Simulation summary

At the PBEsol level, Cu6S5Se (C222) shows an energy of formation of -0.21 eV per atom. According to r2SCAN, Y4AsC2Se (P2/m) has a density of states within about 0.2 eV of the Fermi level of 0.440 states/eV per atom, a shear modulus (Hill average) of 56.49 GPa, a Young's modulus (Hill average) of 143.1 GPa, a Poisson's ratio (Hill average) of 0.267, a longitudinal speed of sound in a polycrystal of 5.688 km/s and a transverse speed of sound in a polycrystal of 3.209 km/s. At the PET-MAD-S 1.6 (machine-learned potential) level, YIn2AlAs4 (I4/mmm) shows a bulk modulus of 75 GPa. According to r2SCAN, MgHg3S2Se2 (R3m) ((0001) biaxial strain, ε = -2%) has a lattice constant a of 4.168 Å, a lattice constant c of 42.10 Å, a density of 6.671 g/cm³, a mean distance to the nearest neighbour of 2.548 Å, a shortest distance from Hg to its first shell of neighbours of 2.550 Å and a longest distance from Hg to its first shell of neighbours of 2.662 Å. According to WC, TaRu2Ni3Al4 (P4mm) has a calculated band gap of 0.00 eV. According to HSE06+D3, Sr2CaBr6 (C2/m) has a lattice constant a of 17.50 Å, a lattice constant b of 4.538 Å, a lattice constant c of 7.853 Å, a density of 3.701 g/cm³, a mean distance to the nearest neighbour of 2.971 Å and a β of the conventional cell of 91.50 °. At the MACE-MPA-0 (machine-learned potential) level, Zr4WN5 (R-3m) shows a volume of 11.9 Å³ per atom. At the PBEsol level, In3GaTa4O16 (C2) shows a mean electron mass of 1.02 electron masses. At the HSE06 level, CsTaI6 (C2/m) shows a mean distance from the I site to its first shell of neighbours of 2.746 Å. According to r2SCAN, HfIr3 (Pm-3m) has an elastic constant C44 of 223.2 GPa, a Poisson's ratio (Hill average) of 0.263, a longitudinal speed of sound in a polycrystal of 5.067 km/s, a transverse speed of sound in a polycrystal of 2.872 km/s and an elastic Debye temperature of 382.9 K. At the MACE-MPA-0 (machine-learned potential) level, Ag2InO4 (I4_1/a) shows a volume of 12.4 Å³ per atom. According to SevenNet-l3i5 (machine-learned potential), TaRu4NiAl2 (R-3m) (remark: without LO-TO splitting) has a top optical phonon of 295 cm⁻¹.